| Compound | Symmetry | Case | Functional | Remark | Result | measured |
|---|---|---|---|---|---|---|
| WHfO4 | Pmmm | substitutional niobium on the hafnium site (site 2 of 2), substituted fraction x = 1/6 | PBE | doubtful: the cells may differ in a second way, such as a distortion that only some of them made, so their differences needn't come from the stated change | density of states within about 0.4 eV of the Fermi level 0.491 states/eV per atom | - |
| NbVMo2S8 | P-6m2 | neutral interstitial vanadium, 36-site supercell, all Δμ = 0 relative to the elemental phases | vdW-DF2 | doubtful: it includes the strain energy of another functional's geometry | formation energy -0.68 eV | - |
| PdNiSi2 | P21 | (100) surface, 9.0 Å film | PBEsol | - | mean distance to the nearest neighbour 2.352 Å; distance between the film's outermost nuclei 8.079 Å; shortest distance between two atoms 2.309 Å | - |
| Al6Ga2PAs7 | Cm | - | r2SCAN | - | energy of mixing from Ga8PAs7 and Al8PAs7 in the Cm structure 4.372 meV/atom | - |
| InSb (indium(III) antimonide) | - | - | PBE | doubtful: the k-mesh, or the interpolation on it, may be too coarse | shear modulus (Hill average) 14.39 GPa; Young's modulus (Hill average) 38.23 GPa; elastic constant C11 51.66 GPa; elastic constant C12 29.94 GPa; elastic constant C44 17.38 GPa; Poisson's ratio (Hill average) 0.329 | shear modulus = 24.2 GPa (zincblende, isotropic polycrystal average), Young's modulus = 61.9 GPa (zincblende, isotropic polycrystal average), C11 = 66.7 GPa (cubic, single crystal), C12 = 37.35 GPa (zincblende, 298 K), C44 = 30.2 GPa (ZnS type, single crystal, adiabatic), Poisson's ratio = 0.27 (sphalerite) |
| Ba2ZrSnO6 | P4/mmm | neutral barium vacancy, 30 atoms/cell | r2SCAN | - | net spin moment of the cell 2 μB; largest spin moment on one atom 0.144 μB | - |
| AlNO4 | P2_1 | (1 0 0) slab, 11.6 Å thick film | r2SCAN | - | electron affinity 5.36 eV | - |
| Ti3ZrCrN5 | Cm | - | PBEsol | - | density 6.103 g/cm³; mean distance to the nearest neighbour 2.055 Å; lattice constant a 9.504 Å; lattice constant b 4.296 Å; lattice constant c 6.719 Å; β of the conventional cell 134.9 ° | - |